Simulation summary

formula	space group	functional	density of states within about 0.2 eV of the Fermi energy [states/eV per atom]
TiVCSi	P$\bar{3}$m1, #164	HISS	0.309
Sc2HfN3	Immm	r²SCAN+rVV10	0.170